Calculated properties

Task: estimate the r2SCAN+rVV10 result for ordered Cd$_{0.75}$Zn$_{0.25}$S (#121).
Answer: G 20 GPa and tensile modulus 54 GPa